MnGaTeO<sub>6</sub> (space group C2/c) by r2SCAN+U => ΔH<sub>f</sub> -1.6 eV per atom
lithium terbium iron oxide LiTb<sub>2</sub>FeO<sub>6</sub> (space group R-3) by HSE06 (remark: 4f moments left out) => size of the largest magnetic moment inside any iron atomic sphere 2.66 μ_B
Eu<sub>2</sub>NI (space group R-3m) by r2SCAN+rVV10 => mean atomic volume 24 Å3/atom
strontium palladium phosphide SrPdP (space group I4<sub>1</sub>md) by r²SCAN => Sr 4d contribution to N(E<sub>F</sub>) in states per eV per Sr atom 0.21, Pd 4d contribution to N(E<sub>F</sub>) in states per eV per Pd atom 0.34, P 3p contribution to N(E<sub>F</sub>) in states per eV per P atom 0.56
lanthanum silver gold germanide LaAgAuGe<sub>2</sub> (space group I-4m2) by r²SCAN => interband ε<sub>2</sub> at 0.5 eV 13, interband ε<sub>2</sub> at 0.75 eV 48, interband ε<sub>2</sub> at 1 eV 35, interband ε<sub>2</sub> at 1.25 eV 22, interband ε<sub>2</sub> at 1.5 eV 17, interband ε<sub>2</sub> at 2 eV 15
Ni<sub>3</sub>Pt<sub>4</sub>Zn intermetallic (space group I4/mmm) by r²SCAN => unscreened plasma energy of the conduction electrons 5.24 eV, lowest principal unscreened plasma frequency 4.69 eV, −ε<sub>1</sub>/ε<sub>2</sub> at 633 nm 0.45, percentage of solar radiation absorbed by an opaque slab 30 %, visible transmittance T<sub>vis</sub> at a film thickness of 10 nm 20 %, spectral width of the hyperbolic regime 0.00 eV
K3GeSe3 (space group C2/m) by r2SCAN+rVV10 => stiffness matrix element C<sub>11</sub> 44.0 GPa, stiffness matrix element C<sub>12</sub> 10.3 GPa, stiffness matrix element C<sub>13</sub> 15.2 GPa, stiffness matrix element C<sub>22</sub> 33.6 GPa, stiffness matrix element C<sub>23</sub> 14.2 GPa, stiffness matrix element C<sub>33</sub> 39.5 GPa
barium plutonium molybdenum oxide Ba<sub>4</sub>Pu<sub>3</sub>MoO<sub>12</sub> (space group Im-3m) by r²SCAN => electron effective mass m* 1.00 m_e
C22H30Cl4N8Pd (space group P-1) by r2SCAN+rVV10 => nearest-neighbour C–H distance 1.08 angstrom, nearest-neighbour C–N distance 1.16 angstrom, nearest-neighbour Pd–Cl distance 2.31 angstrom
tetragonal As<sub>2</sub>O<sub>5</sub> by HSE06 => calculated E<sub>g</sub> 3.7 eV
MoIr<sub>2</sub>Zn intermetallic (space group P4/mmm) by r²SCAN => Mo 4d contribution to N(E<sub>F</sub>) in states per eV per Mo atom 0.66, Ir 5d contribution to N(E<sub>F</sub>) in states per eV per Ir atom 0.50, Zn 3d contribution to N(E<sub>F</sub>) in states per eV per Zn atom 0.017
strontium platinum zinc germanide Sr<sub>2</sub>PtZn<sub>4</sub>Ge<sub>3</sub> (space group P-4m2) by r²SCAN => worst-axis resistivity scaling figure of merit ρ<sub>0</sub> × λ 37.1 ×10⁻¹⁶ Ω m²
HfMn intermetallic (space group Pm-3m) by r²SCAN => mean atomic volume 18 Å3/atom
Li2LaNpO2Te2 (space group P4mm) by r²SCAN => nearest-neighbour Np–O distance 2.38 angstrom, nearest-neighbour La–O distance 2.41 angstrom, nearest-neighbour Li–Te distance 2.73 angstrom
C14H10O4N2 (space group P-1) by r2SCAN + spin-orbit coupling => electronic band gap at the r2SCAN+SOC level 1.77 eV
NiPt intermetallic (space group Pmma) by r²SCAN (remark: metallic, and in good metals electrons carry most of the heat) => Wiedemann–Franz estimate of the electron thermal conductivity in PBEsol at 300 K 100 W/m·K, K/μ 3.94, longitudinal sound velocity 4.29 km s⁻¹, transverse sound velocity 1.87 km s⁻¹, average sound speed v<sub>avg</sub> 2.11 km s⁻¹, Debye temp. 266 K, theoretical minimum κ<sub>L</sub> 0.80 W/m·K
BaIn2As2 (space group P2/m) by r2SCAN+rVV10 => G-modulus 29.6 GPa, modulus of elasticity 73.3 GPa, ν 0.24, mass density 5.81 g/cc, bulk modulus 46.2 GPa, universal anisotropy index A^U 0.78
V<sub>2</sub>MoPt<sub>8</sub> intermetallic (space group C2/m) by r²SCAN => mean atomic volume 15 Å3/atom
Ba2Nb2TeO10 (space group Pbca) by r²SCAN => average partial charge on barium by Bader partitioning 1.69 e, average partial charge on niobium by Bader partitioning 2.81 e, average partial charge on tellurium by Bader partitioning 3.45 e, average partial charge on oxygen by Bader partitioning -1.24 e
RbBe<sub>2</sub>(BO<sub>3</sub>)F<sub>2</sub> (space group R32) by r²SCAN => number of electrons in occupied 2p states per F atom 5.7, barycentre of the filled part of the F 2p band referenced to the valence band edge E<sub>v</sub> -1.80 eV
potassium niobium sulfide K<sub>3</sub>Nb<sub>2</sub>S<sub>11</sub> (space group C2/c) by r2SCAN+rVV10 => number of electrons in occupied 3p states per K atom 6.0, barycentre of the filled part of the K 3p band referenced to the valence band edge E<sub>v</sub> -13.38 eV, number of electrons in occupied 4d states per Nb atom 3.9, number of electrons in occupied 3p states per S atom 4.4, barycentre of the filled part of the S 3p band referenced to the valence band edge E<sub>v</sub> -2.98 eV
Ca3La2Si4 (space group Pnma) by r²SCAN => closest Si–Si contact distance 2.43 angstrom, nearest-neighbour Ca–Si distance 2.99 angstrom, nearest-neighbour La–Si distance 3.17 angstrom
platinum rhodium telluride PtRh<sub>2</sub>Te<sub>6</sub> (space group P-31m) by r2SCAN+rVV10 => CIELAB lightness L* 80, a* value 0.00, CIE 1976 b* coordinate -1, CIELAB chroma 1
YIrGa<sub>4</sub> intermetallic (space group Cmcm) by r²SCAN => worst-axis resistivity scaling figure of merit ρ<sub>0</sub> × λ 30.5 ×10⁻¹⁶ Ω m²